DFT results

* cubic AlSb(111)B/cubic InP(111)A heterointerface, lattice match 3: r²SCAN+rVV10 with HSE06 band edges (remark: not checked against measurements) valence-band edge of AlSb above that of InP 0.75 eV, conduction-band edge of AlSb above that of InP 0.92 eV
* cubic GaSb(110)/cubic MgO(100) heterointerface: r²SCAN+rVV10 with HSE06 band edges valence-band edge of GaSb above that of MgO 1.84 eV, conduction-band edge of GaSb above that of MgO -4.23 eV